Computed values

| crystal | system | functional | remark | result |
|---|---|---|---|---|
| methylated a-SiO<sub>2</sub> slab modeling SiOCH, bearing 2.8 Si-CH<sub>3</sub> groups and 1.4 OH groups per nm² | bis(ethylcyclopentadienyl)ruthenium adsorbed, 1.45 nm² cell | r²SCAN+rVV10 | one patch of a glass that a learned potential made; the slab may have a lower form | change in the cell's dipole moment on adsorption (positive if its positive end points outward) 0.06 e Å; ΔZPE for adsorption 0.01 eV; harmonic entropy change of adsorption, ΔS<sub>ads</sub>(250 °C, 1 bar) -179 J/(mol K) |
| a-Si<sub>3</sub>N<sub>4</sub> with chemisorbed MoCl<sub>4</sub> (NH<sub>2</sub>: 4.3 nm⁻², NH: 4.3 nm⁻², formed via N-H* + MoCl<sub>5</sub> → N-MoCl<sub>4</sub>* + HCl) | H2 adsorbed, 1.16 nm² cell | r²SCAN+rVV10 | one patch of a glass that a learned potential made; the precursor's own reaction is doubtful; the slab has a lower form | change in the cell's dipole moment on adsorption (positive if its positive end points outward) 0.00 e Å; ΔZPE for adsorption 0.03 eV; harmonic entropy change of adsorption, ΔS<sub>ads</sub>(250 °C, 1 bar) -68 J/(mol K) |
| H-passivated Si(110) with a single H bonded to every outermost Si atom | SiHCl3 adsorbed, 1.25 nm² cell | r²SCAN+rVV10 | - | change in the cell's dipole moment on adsorption (positive if its positive end points outward) 0.16 e Å; ΔZPE for adsorption 0.01 eV; harmonic entropy change of adsorption, ΔS<sub>ads</sub>(250 °C, 1 bar) -148 J/(mol K) |
| Ru(0001)-(2×2)-O (0.25 ML, hcp sites) | H2 adsorbed, 1.01 nm² cell | r²SCAN+rVV10 | - | change in the cell's dipole moment on adsorption (positive if its positive end points outward) 0.09 e Å; ΔΦ -0.16 eV; ΔZPE for adsorption 0.11 eV; harmonic entropy change of adsorption, ΔS<sub>ads</sub>(250 °C, 1 bar) -111 J/(mol K) |
| TiN(111) terminated by a full O overlayer where the next N plane would sit, with one H per three O | ethanol adsorbed, 0.93 nm² cell | r²SCAN+rVV10 | - | change in the cell's dipole moment on adsorption (positive if its positive end points outward) -0.01 e Å; ΔΦ 0.01 eV; ΔZPE for adsorption 0.05 eV; harmonic entropy change of adsorption, ΔS<sub>ads</sub>(250 °C, 1 bar) -161 J/(mol K) |
| bare tungsten(110) | pyridine adsorbed, 1.13 nm² cell | r²SCAN+rVV10 | - | change in the cell's dipole moment on adsorption (positive if its positive end points outward) 0.43 e Å; ΔΦ -0.70 eV; ΔZPE for adsorption -0.09 eV; harmonic entropy change of adsorption, ΔS<sub>ads</sub>(250 °C, 1 bar) -197 J/(mol K) |
| amorphous Al<sub>2</sub>O<sub>3</sub> surface bearing 7.2 OH groups per nm² | trimethoxy(phenyl)silane adsorbed, 2.22 nm² cell | r²SCAN+rVV10 | one patch of a glass that a learned potential made; the slab has a lower form | change in the cell's dipole moment on adsorption (positive if its positive end points outward) 0.55 e Å; ΔZPE for adsorption 0.09 eV; harmonic entropy change of adsorption, ΔS<sub>ads</sub>(250 °C, 1 bar) -248 J/(mol K) |
| amorphous HfO<sub>2</sub> surface bearing 6.7 OH groups per nm² | MoOF4 adsorbed, 1.19 nm² cell | r²SCAN+rVV10 | includes a rearrangement of the surface; one patch of a glass that a learned potential made; the adsorbed molecule has a nearly broken bond | change in the cell's dipole moment on adsorption (positive if its positive end points outward) -0.97 e Å; ΔZPE for adsorption 0.04 eV; harmonic entropy change of adsorption, ΔS<sub>ads</sub>(250 °C, 1 bar) -189 J/(mol K) |